First-principles data

Crystal & Symmetry & System & Functional & Remark & Result \\
\hline
gas-phase dissociative ionization e⁻ + Ta(NEt)Br3 → TaBr3 + NEt⁺ (rearranged) + 2 e⁻ & - & - & B2GP-PLYP-D3(BJ)//ωB97X-D3(BJ) & not checked against measurements; a ground state's spin is unsure & reaction threshold energy from thermochemistry at 0 K 13.58 eV \\
amorphous In2O3 & - & In atom (bonded to 5 O at 2.08 to 2.26 Å), defect-free, quenched sample 2 & HSE06 on r2SCAN geometries & such values missed their lab check, which had only other elements; a learned potential made the glass & nuclear quadrupole interaction constant C_Q(¹¹⁵In) -131 MHz \\
gas-phase dissociation Zr(NH2)2(NMe2) → Zr(NH2)2 + NMe2 & - & - & ωB97M-V//ωB97X-D3(BJ) & not checked against measurements; a ground state's spin is unsure; spin-contaminated & BDE at 0 K 3.95 eV \\
He + Ti system (two neutral atoms in free space) & - & lowest-energy electronic solution found, vs. two non-interacting atoms & scalar-relativistic MP2 & not checked against measurements & pair potential V(r) at r = 0.05 Å 8932.8 eV; pair potential V(r) at r = 0.07 Å 5683.9 eV; pair potential V(r) at r = 0.1 Å 3380.9 eV; pair potential V(r) at r = 0.125 Å 2392.5 eV; pair potential V(r) at r = 0.15 Å 1783.7 eV; pair potential V(r) at r = 0.2 Å 1093.3 eV \\
AlSb & F-43m & Ge on Sb's site, charge -1, no free-carrier scattering & HSE06 (partly with r2SCAN force constants) + T-matrix and Boltzmann transport & the same calculation in r2SCAN missed its lab check on dopants that give free carriers; the defect's scattering is probably a little low & defect density threshold for 10% suppression of κph at room temperature 1.4e+19 cm^-3; defect density threshold for 50% suppression of κph at room temperature 2.6e+20 cm^-3 \\
a free-standing (100) film of 8 cation layers cut from tetragonal (P42/nmc) ZrO2 & - & indexed on a 3.6 × 3.6 × 5.2 Å cell, with 1 H2O taken up on each face per 37 Å² cell & PBEsol on r2SCAN+rVV10 geometries & not checked against measurements; it may have no barrier to the lower form; sensitive to the arrangement of H; only metastable & absolute electrostatic potential energy difference between the vacuum regions on either side of the slab 0.01 eV \\
pristine Cu(111) & - & (cyclopentadienyl)tris(dimethylamido)hafnium adsorbed on a full inhibitor layer of butyl(dimethylamino)dimethylsilane (bound by SiMe2(nBu)(NMe2) → SiC8H20N* + ½ H2; 1.3 per nm²), less one molecule per cell,, in-plane cell area 1.48 nm² & rev-vdW-DF2//r2SCAN+rVV10 & not checked against measurements & energy change on adsorption of the intact molecule (negative if bound) -1.07 eV \\
surface-bound CCN on silicon-terminated CoSi2(111) & - & - & rev-vdW-DF2 & this method missed its lab check & ΔEf (vs. CH4(g), NH3(g), H2(g)) 4.57 eV \\
InGaZnO4 quenched into the amorphous state at 3 K ps⁻¹ & - & O atom (bonded to 2 In and 1 Ga; 3.00 Å from the defect) at an O vacancy holding one H (charge +1; as H on metal; the missing O was bonded to 1 In and 2 Ga; nearest metals Ga at 1.5 Å, Ga at 2.0 Å, In at 2.5 Å, In at 3.2 Å and Ga at 3.6 Å) & r2SCAN & such values missed their lab check; a learned potential made the glass; includes a lasting rearrangement of the glass & nuclear quadrupole coupling constant C_Q of ¹⁷O 5.24 MHz; asymmetry ηQ of the quadrupole coupling tensor 0.14 \\
Sr + Ir system (two neutral atoms in free space) & - & lowest electronic state obtained, classical binary collision, repulsive part of the potential only, energy in the centre-of-mass frame & scalar-relativistic ωB97M-V & not checked against measurements & momentum-transfer cross section at 100 eV 4.90 Å²; momentum-transfer cross section at 300 eV 3.27 Å²; momentum-transfer cross section at 1000 eV 1.91 Å²; momentum-transfer cross section at 3000 eV 1.05 Å² \\
bare Ir(111) surface & - & N atom (bonded to N) of intact adsorbed N2, surface concentration Γ = 0.98 nm⁻² & RPBE ΔSCF on r2SCAN+rVV10 geometries & - & EB(N 1s) (EF = 0, calibrated to one experimental line) 398.80 eV \\
gas-phase reaction InMe3 + H2S → InMe2(SH) + CH4 & - & - & PBE0-D3(BJ) & not checked against measurements; the barrier from the reactants' complex may be much higher & Δ‡H (one step, 298 K, from separated reactants) 22.7 kJ mol⁻¹; activation entropy ΔS‡ at 298 K and 1 bar, elementary step, referenced to the isolated reactants -148 J/(mol K) \\
I atom loss from gaseous CH2FI to form CH2F & - & - & B2GP-PLYP-D3(BJ)//ωB97X-D3(BJ) & not checked against measurements & BDE at 0 K 2.17 eV \\
pristine Mo(110) & - & Mo(CO)6 adsorbed on a full inhibitor layer of 1-hexyne (bound by BuCCH → C6H9* + ½ H2; 5.9 per nm²), less one molecule per cell,, in-plane cell area 1.54 nm² & r2SCAN+rVV10 & not checked against measurements & energy change on adsorption of the intact molecule (negative if bound) -0.45 eV \\
amorphous oxide of In and Zn in the atomic ratio 5:1 & - & O atom (bonded to 3 In; 3.50 Å from the defect) at an O vacancy (charge 0; the missing O was bonded to 3 In and 1 Zn; nearest metals In at 1.8 Å, Zn at 2.4 Å, In at 2.6 Å, In at 2.7 Å and In at 3.0 Å) & r2SCAN & not checked against measurements; a learned potential made the glass; it may ionize in a larger cell; with the core hole its sign may differ & initial-state O 1s binding energy relative to the average for oxygen in the defect-free film 0.49 eV; O 1s binding energy shift in the initial-state approximation, relative to the same atom without the defect 0.14 eV \\
SiH3N(C(CH3)(NCH3))(CH3)* → SiH2N(C(CH3)(NCH3))(CH3)* + H* on the Rh(111) surface & - & - & r2SCAN+rVV10//rev-vdW-DF2 & the same calculation in rev-vdW-DF2 missed its lab check; it probably has a faster way to split; only an estimate, as no saddle converged; the slab's lower magnetic state isn't used; a reactant or product has no intact minimum & transition-state energy referenced to the vapor-phase reactant -0.67 eV \\